With r2SCAN meta-GGA, we obtain for a (11-20)-oriented surface of rhombohedral CdAl4P4Se [R3m] (CdAl4P4Se termination above CdAl4P4Se, from the bulk band edges) an ionisation energy of 5.74 eV.
Calculations on a (0001)-oriented surface of rhombohedral hafnium disulfide [R-3m] (S termination above Hf, from the bulk band edges) with r2SCAN+rVV10 yield an ionisation energy of 6.59 eV.